Within r2SCAN+rVV10, P4$_2$/nmc ZrO$_2$ (001) deposited on Pnna GeAsSe (001) is found to have a work of separation of 0.47 J m-2, a shortest film–substrate distance of 3.00 angstrom and an interface dipole of 0.84 eV.
Fm$\bar{3}$m Ag (111) deposited on Cmcm Ta$_3$N$_5$ (001) was studied in r2SCAN+rVV10 (remark: this method failed a lab check: work of separation), where its work of separation equals 1.32 J m-2.
P2$_1$2$_1$2$_1$ BeO$_2$H$_2$ (001) deposited on F$\bar{4}$3m InAs (110) was studied in r2SCAN+rVV10, where its work of separation equals 0.45 J m-2, its shortest film–substrate distance equals 2.30 angstrom and its interface dipole equals -0.92 eV.
Within r2SCAN+rVV10, Mo(110) on LiF(001) (rock salt structure) (remark: this method failed a lab check: a work of adhesion's change between two substrates) is found to have a work of separation of 0.36 J m-2, a metal–substrate work of adhesion W$_a$ (not exceeding 2σ_metal) of 0.36 J m-2 and an angle of contact of 153 °.
Within r2SCAN+rVV10, F-43m AlAs(110) on Pca21 HfO2(110) is found to have a work of separation of 1.34 J m-2, a shortest film–substrate distance of 1.78 angstrom and an interface dipole of 2.07 eV.
F$\bar{4}$3m ZnTe (110) deposited on R$\bar{3}$m RbLuSe$_2$ (10$\bar{1}$4) was studied in r2SCAN+rVV10, where its work of separation equals 0.38 J m-2, its shortest film–substrate distance equals 2.49 angstrom and its interface dipole equals 0.97 eV.
Within r2SCAN+rVV10, Fm$\bar{3}$m TaN (100) deposited on Imm2 Cu$_2$GeTe$_3$ (010) is found to have a work of separation of 0.88 J m-2, a shortest film–substrate distance of 2.83 angstrom and a contact potential difference of -1.56 eV.
Within r2SCAN+rVV10, R$\bar{3}$m BaNiF$_6$ (10$\bar{1}$0) deposited on Ia$\bar{3}$ Sc$_2$O$_3$ (100) is found to have a work of separation of 1.05 J m-2, a shortest film–substrate distance of 2.00 angstrom and an interface dipole of 1.41 eV.
Within r2SCAN+rVV10, P6$_3$/m Si$_3$N$_4$ (10$\bar{1}$0) deposited on F$\bar{4}$3m BeS (110) is found to have a work of separation of 1.13 J m-2, a shortest film–substrate distance of 1.59 angstrom and an interface dipole of -0.51 eV.
Within r2SCAN+rVV10, Fm$\bar{3}$m CaSe (100) deposited on F$\bar{4}$3m AlSb (110) is found to have a work of separation of 0.52 J m-2, a shortest film–substrate distance of 2.53 angstrom and an interface dipole of -1.22 eV.
Pca21 HfO2(110) on Fm-3m UN2(110) was studied in r2SCAN+rVV10, where its work of separation equals 3.56 J m-2, its shortest film–substrate distance equals 2.14 angstrom and its interface dipole equals 1.09 eV.
Within r2SCAN+rVV10, P4/mmm TiAl (001) deposited on R3m GeTe (11$\bar{2}$0) (remark: this method failed a lab check: work of separation) is found to have a work of separation of 3.13 J m-2.